Computed values

Calculations on a Sc substitutional on Hf paired with a Zr substitutional on Hf in monoclinic hafnium oxide (charge +1, spin 1, about C1 symmetry, nucleus: O with 3 Hf at 2.04 to 2.20 Å, 4.03 Å from the atom with the most spin) with PBEsol on HSE06 geometries yield an a_iso(¹⁷O) of -5.37 MHz, an A_dip(¹⁷O) (A∥ = A_iso + 2A_dip) of -9.33 MHz, a CQ(¹⁷O) of -2.07 MHz and a spin density integrated over the atom's Voronoi cell of 0.125 electrons. With HSE06, we obtain for Ga on Al's site next to Y on Al's site in alpha-Al2O3 in R-3c (charge +1, spin 1/2, about C1 symmetry, nucleus: O with 2 Al at 1.86 to 1.94 Å, 1 Ga at 1.94 Å and 1 Y at 2.13 Å, 2.32 Å from the atom with the most spin) an a_iso(¹⁷O) of -29.8 MHz, an A_dip(¹⁷O) (A∥ = A_iso + 2A_dip) of -22.7 MHz, a CQ(¹⁷O) of 2.74 MHz, a ηQ of 0.69, a spin density integrated over the atom's Voronoi cell of 0.129 electrons and a s-orbital spin population in the atom's PAW sphere of 0.005 electrons. Calculations on a Zr substitutional on In paired with interstitial O in c-indium oxide (charge 0, spin 1/2, on the In site with 6 O at a mean 2.19 Å, about C1 symmetry, nucleus: O with 1 Zr at 2.01 Å, 1 O at 2.09 Å and 1 In at 2.10 Å, part of the defect and with the most spin) with r2SCAN on HSE06 geometries (remark: this charge is never the stable one; in a test radical the isotropic part was over 25% off the all-electron value) yield an a_iso(¹⁷O) of -79.6 MHz and an A_dip(¹⁷O) (A∥ = A_iso + 2A_dip) of -87.9 MHz. Calculations on an Ir substitutional on Ga in β-gallium oxide (charge +1, spin 1/2, on the Ga site with 6 O at a mean 2.00 Å, about Cs symmetry, nucleus: O with 2 Ga at 1.88 Å and 1 Ir at 1.95 Å, 1.95 Å from the atom with the most spin) with PBEsol on HSE06 geometries yield an a_iso(¹⁷O) of -9.74 MHz, an A_dip(¹⁷O) (A∥ = A_iso + 2A_dip) of -24.3 MHz, a CQ(¹⁷O) of 4.79 MHz and a spin density integrated over the atom's Voronoi cell of 0.153 electrons.